First-principles data

With HSE06 on r2SCAN geometries, we obtain for an O atom (bonded to 3 In; 3.08 Å from the defect) at an O vacancy (charge 0; the missing O was bonded to 2 Ga and 1 Zn; nearest metals Ga at 1.4 Å, Ga at 1.5 Å, Zn at 2.8 Å, In at 2.9 Å and In at 3.4 Å) in amorphous InGaZnO4 (remark: such values missed their lab check; a learned potential made the glass; includes a lasting rearrangement of the glass) a quadrupole coupling C_Q of ¹⁷O of 5.91 MHz.
Calculations on an O atom (of a hydroxyl; neighbours Zn at 2.01 Å (which has 4 O), In at 2.13 Å (6 O), In at 2.63 Å (5 O); H at 0.973 Å; 0.97 Å from the defect) at interstitial H (charge -1; as a hydroxyl; nearest metals In at 2.5 Å, Zn at 2.7 Å, In at 2.7 Å, In at 2.8 Å and In at 3.1 Å) in amorphous In-Ga-Zn-O (In:Ga:Zn = 3:1:1) with LAK ΔSCF on r2SCAN geometries (remark: a learned potential made the glass; it may ionize in a larger cell; metals trap two of the electrons, and in HSE06 such forms are almost never as stable as charge +1; includes a lasting rearrangement of the glass; without the cell's charged background, about 0.2 eV higher per unit of positive charge) yield a core-level O 1s binding-energy shift (relative to its element's mean in the defect-free film) of 0.88 eV.
Calculations on Co_Al substitution at the Σ3 (112)[1-10] STGB in CsCl-type NiAl (solute coverage 2.49 atoms/nm²) with r2SCAN + Landauer transport (remark: this method missed its lab check on pure metals' clean boundaries; the functionals differ widely on the added resistance; what a magnetic solute adds depends strongly on the functional; may not be converged) yield a specific resistance added to the clean boundary's of 0.097 fΩ m², a specific resistance of 0.388 fΩ m², a mean electron reflection probability of 28.9 % and a Landauer conductance per area of 0.7445 ×10¹⁵ S/m².
Calculations on an O vacancy with added H near the interface of nitrided SiO2 on the polar faces of 4H-SiC (0.9 Å into the amorphous SiO2 from interface 1, the Si face, (0001), of 4H-SiC against nitrided SiO2) with HSE06 (remark: one site in one model; this method missed its lab check) yield an isotropic Si-29 hyperfine coupling of the atom with the most spin (charge state 0) of -593.6 MHz.
Calculations on the reaction GeCl4 → GeCl3* + Cl* on clean p(2×2)-reconstructed Si(100) surface with asymmetric dimers (slab cell with a surface area of 1.18 nm²) with r2SCAN+rVV10 yield a length of the new Ge-Si bond in the product of 2.37 Å and a length of the new Cl-Si bond in the product of 2.07 Å.
Calculations on the Mg_{Ta} defect in B1 TaC with PBEsol (remark: not checked against measurements) yield a change in formation energy at a hydrostatic volume change of -1.5% of -11 meV, a change in formation energy at a hydrostatic volume change of +1.5% of 3 meV, a change in formation energy at -2% biaxial strain in the (001) plane of -71 meV, a change in formation energy at +2% biaxial strain in the (001) plane of -24 meV, a change in formation energy at -1% strain under uniaxial stress along [100] of -9 meV and a change in formation energy at +1% strain under uniaxial stress along [100] of -4 meV.
Calculations on the gas-phase ion-pair formation e⁻ + BBrI2 → BI2⁺ + Br⁻ + e⁻ with CCSD(T)//ωB97X-D3(BJ) (remark: not checked against measurements) yield a thermochemical threshold energy at 0 K of 7.62 eV.
With r2SCAN, we obtain for a Ge vacancy near the interface of pseudomorphic Si0.75Ge0.25 on Si(001) (d_int = 4.9 Å in Si0.75Ge0.25 (interface #1), 1NN shell: 1 Ge, 3 Si) (remark: one site in one model; the same calculation in HSE06 missed its lab check) a transition level above valence band of Si0.75Ge0.25 (0/-1) of 0.29 eV and a transition level above valence band of Si0.75Ge0.25 (-1/-2) of 0.51 eV.
With r2SCAN, we obtain for Si substituting for Mo at the metastable form of the coincidence interface of tetragonal MoSi2(110) with O-terminated α-quartz SiO2(0001) (one antisite atom per 1.59 nm², 9:7 coincidence of surface cells, 19° rotation, SiO2 strained by 4.4% and 4%) (remark: not checked against measurements; an idealized interface, with no sites tried inside the SiO2; the partner has distorted; the clean interface may be only metastable; the host has moments that may be an artifact; the conductor would break within itself first; the fracture surfaces are metastable; the bare oxygen-rich face may have a lower form) a free-surface segregation energy from a substitutional site in bulk MoSi2 (negative if bound) (antisite atom on the MoSi2 fracture surface) of -7.39 eV.
Calculations on the reaction Mo(PhEt)2(g) → Mo(s) + 2 cyclo[C(CHCH2)CHCHCHCHCH](g) + 2 H2(g) (PhEt: ethylbenzene) with rev-vdW-DF2 (remark: this method missed its lab check, putting depositions too far uphill) yield an electronic reaction energy of 1.46 eV, a reaction free energy with each gas at 1 bar (200 °C) of -1.24 eV, a reaction free energy with each gas at 1 bar (300 °C) of -1.72 eV and a reaction free energy with each gas at 1 bar (400 °C) of -2.19 eV.
Calculations on a surface O atom (bonded to 3 Zr, and to C of the adsorbate; 0.4 Å below the adsorbate-free surface's top heavy atom) beside reacted hexafluorobutadiene (split into C4F4 (on O and Zr) and 2 × F (on Zr)) on pristine (-111) facet of m-ZrO2 (adsorbate coverage of 0.75 per nm²) with r2SCAN ΔSCF on r2SCAN+rVV10 geometries (remark: its lab check passed, but had no case like this; other products may be lower) yield a core-level O 1s binding energy (from the vacuum level of the adsorbate-free surface, calibrated to one measured line) of 537.45 eV, a core-level O 1s binding-energy shift (relative to the substrate's own line) of 2.30 eV, an initial-state part of the O 1s shift (relative to the substrate's own line) of 1.34 eV and a final-state (screening) part of the O 1s shift (relative to the substrate's own line) of 0.96 eV.
With ωB97M-V/SMD//B3LYP-D4, we obtain for the second transition state in the aqueous cleavage of the Si-Si bond of Si(OSiH3)(SiH3)2-SiH3 (a cluster model of silicon under its native oxide) by HF2⁻ (3 further explicit waters, etchant at 1 mol/L, direct path with no adduct; at this point: 2 H transfers) an intrinsic atomic orbital charge on the central Si of 1.11 e and an intrinsic atomic orbital charge on the leaving Si of -0.09 e.
With PBE0-D3(BJ)//ωB97X-D3(BJ), we obtain for the gas-phase dissociative ionization e⁻ + Ca(O2CH) → Ca + O2CH⁺ (rearranged) + 2 e⁻ (remark: not checked against measurements) a thermochemical threshold energy at 0 K of 12.32 eV.
Calculations on Ag-doped Rh(110) (one substitutional Ag in the topmost layer) with rev-vdW-DF2 yield a height of Ag above the clean surface's top atoms of 0.34 Å, a displacement of Ag from the lattice site of 0.34 Å, a distance from Ag to the nearest Rh of 2.77 Å, a Bader charge of Ag of 0.03 e and a largest displacement of a host atom of 0.06 Å.
With LAK, we obtain for tetragonal PdTeI (space group P42/mmc, tetragonal) (DFT-r2SCAN optimised crystal structure) (remark: without dispersion, so weakly bound layers or chains may lie too far apart) a ballistic conductance per area (across the (001) plane) of 0.502 ×10¹⁵ S/m², a ballistic conductance per area (across the (100) plane) of 0.0571 ×10¹⁵ S/m², a ballistic conductance per area (across the (110) plane) of 0.0577 ×10¹⁵ S/m², a ballistic conductance per area (across the (101) plane) of 0.416 ×10¹⁵ S/m² and a ballistic conductance per area (across the (111) plane) of 0.364 ×10¹⁵ S/m².
With r2SCAN, we obtain for the N_{C}-O_{C} associate in 4H-SiC (4H structure, charge state +1, at the carbon site coordinated by 4 silicon atoms at 1.89 Å) (remark: such values missed their lab check) an initial-state C 1s binding-energy shift from the perfect crystal (one atom 4.8 Å from the defect's centre) of 0.66 eV.
With ωB97M-V//ωB97X-D3(BJ), we obtain for gaseous Co(EtCp)H (name: (ethylcyclopentadienyl)hydridocobalt) (remark: the doublet is spin-contaminated, so the true gap may differ much) an electronic energy of the doublet relative to the quartet of 0.64 eV.
With r2SCAN+rVV10, we obtain for Ga/Ta co-substituted Pca2₁ Hf0.5Zr0.5O2 (Ga on 3.12% of cation sites, Ta on 3.12% of cation sites) (zero external stress, single Hf15Zr15GaTaO64 SQS cell, concerted ferroelectric switching via tetragonal geometry) a volume per cation site (at the transition state) of 33.50 Å³ and a computed band gap (at the transition state) of 4.4 eV.
With rev-vdW-DF2//r2SCAN+rVV10, we obtain for the reaction 1/2 I2(g) → I(surface) on initially bare Ag(111), after adsorbing 6.9 I per nm² (0.86 nm² cell) (remark: r2SCAN+rVV10 missed its lab check; a rebuilt layer, which a real surface needn't reach) a mean reaction energy (from zero up to this coverage) of -1.16 eV and a mean reaction energy (from 4.6 per nm² up to this coverage) of -0.35 eV.
Calculations on 6.25 cat% Y-doped polar orthorhombic HfO2 (Pca21) with charge-compensating vacancies on 1.56% of the oxygen sites and dopants sequentially filling neighboring cation layers perpendicular to the c axis (unstrained Hf30Y2O63 supercell) with HSE06 (remark: not checked against measurements) yield a lattice constant a of 5.253 Å, a lattice constant b of 5.052 Å and a lattice constant c of 5.086 Å.
With CCSD(T)//ωB97X-D3(BJ), we obtain for the gas-phase dissociative ionization e⁻ + GeH2(vinyl) → GeH(vinyl) + H⁺ + 2 e⁻ (remark: not checked against measurements) a thermochemical threshold energy at 0 K of 15.93 eV.
Calculations on an H on metal at an O vacancy holding one H (charge +1) in a-InZnO (In:Zn = 1:2) with LAK on r2SCAN geometries (remark: such values missed their lab check, which had only other elements; a learned potential made the glass; some sites include a lasting rearrangement of the glass) yield a size of the quadrupole coupling C_Q of ²H (mean over 6 sites) of 0.044 MHz, a size of the quadrupole coupling C_Q of ²H (lowest of 6 sites) of 0.029 MHz, a size of the quadrupole coupling C_Q of ²H (highest of 6 sites) of 0.056 MHz and a scatter (1σ) of the size of the quadrupole coupling C_Q of ²H (over 6 sites) of 0.010 MHz.
Calculations on a surface N atom (bonded to 4 Al; 0.1 Å below the adsorbate-free surface's top heavy atom) beside reacted SF6 (split into F3S (on N) and 3 × F (on Al)) on bare AlN(10-10) (coverage 1.08 per nm²) with r2SCAN ΔSCF on r2SCAN+rVV10 geometries (remark: its lab check passed, but had no case like this; other products may be lower) yield a core-level N 1s binding energy (from the vacuum level of the adsorbate-free surface, calibrated to one measured line) of 400.90 eV, a core-level N 1s binding-energy shift (relative to the substrate's own line) of -0.21 eV, an initial-state part of the N 1s shift (relative to the substrate's own line) of -0.50 eV and a final-state (screening) part of the N 1s shift (relative to the substrate's own line) of 0.29 eV.
With DLPNO-CCSD(T)/CBS//B3LYP-D4 plus ωB97M-V/SMD solvation, we obtain for the wet-etch step in which aqueous HF cleaves the Si-H bond on silicon (modeled as the cluster SiH2(SiH3)-H) (with 3 extra water molecules treated explicitly, 1 mol L⁻¹ etchant, direct pathway involving no adduct) (remark: this method missed its lab check) a Gibbs energy of the reactant complex relative to the separated reactants (25 °C) of 29.9 kJ/mol, a Gibbs energy of the transition state relative to the separated reactants (Si-F forms, Si-H breaks and 4 H transfers, 25 °C) of 102.4 kJ/mol and a Gibbs energy of the product complex relative to the separated reactants (25 °C) of -37.9 kJ/mol.